crystal, space group, system, functional, remark, result
monolayer WSe2, -, "etch step Cl2(g) → Cl (held as an anion, near the surface but with no covalent bond to it) + Cl (on 1 Se) (Cl2 breaking its Cl-Cl bond), 1.51 nm² surface cell", r2SCAN+rVV10, not checked against measurements, activation barrier (from the adsorbed state) 1.17 eV; transition-state energy (relative to the separated reactants) 0.89 eV; reverse barrier 0.20 eV
InAs, F-43m, "in shear on (110) along [1-10], other stresses relaxed", r2SCAN, -, distance between the In-As neighbours that the load stretches most (at 17.5% shear strain) 2.656 Å; distance between the In-As neighbours that the load stretches most (at 21% shear strain) 2.661 Å; distance between the In-As neighbours that the load stretches most (at 24.5% shear strain) 2.665 Å; distance between the In-As neighbours that the load stretches most (at 28% shear strain) 2.671 Å; distance between the In-As neighbours that the load stretches most (at 31.5% shear strain) 2.676 Å; distance between the In-As neighbours that the load stretches most (at 35% shear strain) 2.682 Å
amorphous oxide with a metal composition of In:Ga:Zn = 2:3:1, -, "O atom (bonded to 3 Ga and 1 Zn; to 2 Ga and 1 Zn without the defect; 3.14 Å from the defect) at an O vacancy holding one H (charge -1; as H on metal; the missing O was bonded to 1 In, 2 Ga and 1 Zn; nearest metals Zn at 1.6 Å, Ga at 2.0 Å, Ga at 2.1 Å, In at 2.5 Å and Ga at 2.9 Å)", r2SCAN, "not checked against measurements; a learned potential made the glass; it may ionize in a larger cell; metals trap two of the electrons, and in HSE06 such forms are almost never as stable as charge +1; without the cell's charged background, about 0.2 eV higher per unit of positive charge; with the core hole its sign may differ", initial-state O 1s binding-energy shift (relative to its element's mean in the defect-free film) -0.10 eV; initial-state O 1s binding-energy shift (relative to the same atom without the defect) 0.13 eV
"Mg/W co-substituted Pca2₁ Hf0.5Zr0.5O2 (Mg on 6.25% of cation sites, W on 6.25% of cation sites)", -, "stress-free boundary conditions, one quasirandom Hf14Zr14Mg2W2O64 simulation cell, whole-cell polarization switching that swaps polar and spacer layers", r2SCAN, not checked against measurements; another path to the same state is lower, switching barrier 44.5 meV per formula unit
monoclinic HfO2(001) on amorphous SiO2, -, O atom (bonded to 1 Si at 1.71 Å and 2 Hf at 2.11 to 2.17 Å; 3.4 Å from the defect's centre; at the interface) at interstitial H (charge +1; 1.5 Å into the amorphous SiO2 from the interface) in a stack, r2SCAN ΔSCF on HSE06 geometries, atoms' shifts narrowly missed their lab check; one small model of the interface, core-level O 1s binding-energy shift (relative to the mean line inside the monoclinic HfO2 without the defect) 0.58 eV
layered hexagonal (held flat) GaN with Zn on 25% of the cation sites and Mo on 8.33% of the cation sites, -, "stress-free, one quasi-random Ga32Zn12Mo4N48 cell", r2SCAN+rVV10, not checked against measurements, lattice constant a 3.336 Å; lattice constant c 4.727 Å
interstitial oxygen close to the interface between Al2O3 and GaN(0001), -, "5.4 Å into the GaN from interface 2, the N face, (000-1), of GaN against Al2O3, bonded to 4 Ga at charge +2, bonded to 2 Ga + 1 N at charge 0", HSE06, one site in one model; the defect moves or rebonds away from this site, "net spin moment (charge state +2) 2 μB; length of the O atom's shortest bond, to Ga (charge state +2) 1.953 Å; intrinsic atomic orbital (IAO) charge of the O atom (charge state +2) -0.70 e; largest Hirshfeld spin of one atom, on N (charge state +2) 0.73 μB"
AbbA–BccB–CbbC–BaaB-stacked 4L GaSe, -, "site order: bottom to top, uppercase = anion", HSE06 on r2SCAN+rVV10 geometries, not checked against measurements, share of the conduction band minimum on layer 1 from the bottom 21 %; share of the conduction band minimum on layer 2 from the bottom 32 %; share of the conduction band minimum on layer 3 from the bottom 30 %; share of the conduction band minimum on layer 4 from the bottom 17 %
additional indium atom in the amorphous Y2O3 matrix, -, "defect charge +1, energetically preferred site of each cell, arithmetic mean over cells", r2SCAN, this method missed its lab check; a learned potential made the glass, distance from In to its nearest atom 2.15 Å
Ru replacing Ti at the Si-terminated 3C-SiC(111)/C54 TiSi2(001) coincidence interface, -, "interfacial area of 0.59 nm² per solute, 3:7 surface-cell matching, rotated 10.7°, strains of 1.6% and 1% applied to SiC, a the shortest and c the longest lattice axis", r2SCAN, "not checked against measurements; an idealized interface, with no sites tried inside the SiC", segregation energy from a substitutional site in bulk TiSi2 (negative if bound) (most stable site) -0.90 eV
one I atom replacing one Sc atom 2.6 Å under the Sc-terminated (010) face of ScSi, -, setting with b > a > c, BEEF-vdW on rescaled rev-vdW-DF2 geometries, the same calculation in rev-vdW-DF2 missed its lab check on pure metals, "substitution energy (I taken from gaseous HI minus ½ H2, Sc returned to solid Sc) 4.13 eV"
bare Nb(110) surface, -, "ordered monolayer of the carboxylic acid C11H5F17O2 (R-COOH → RCOO* + ½ H2, R = 1H,1H,2H,2H-perfluorodecyl), grafting density 3.72 molecules/nm², 2 per simulation cell", optB88-vdW on rev-vdW-DF2 geometries, "not checked against measurements; a carboxylate has bent over, and binds through its carbon too", "reaction energy per molecule (from the uncoated surface and the gas, negative if favourable) -4.33 eV"